Calculated properties

NdSbTe in P4/nmm (wavelength: 633, thickness: 10) was studied in PBEsol, where its least plasma energy over polarisations equals 1.66 eV, its reflectance at 633 nm equals 32 %, its plasmonic quality −ε1/ε2 at 633 nm equals 0.00, its lightness L* equals 68, its redness a* equals -6 and its yellowness b* equals -6.
Within r²SCAN, ThTc2Ru2B4 in P42 (wavelength: 633, thickness: 10) is found to have a least plasma energy over polarisations of 1.76 eV, a reflectance at 633 nm of 51 %, a plasmonic quality −ε1/ε2 at 633 nm of 0.00, a lightness L* of 77, a redness a* of -1 and a yellowness b* of -1.
Within r²SCAN+rVV10, B2 CuBe (wavelength: 633, thickness: 10) is found to have a least plasma energy over polarisations of 9.75 eV, a width of the clear window above the lowest plasmon of 0.00 eV, a reflectance at 633 nm of 96 %, a plasmonic quality −ε1/ε2 at 633 nm of 12.17, a lightness L* of 98 and a redness a* of -3.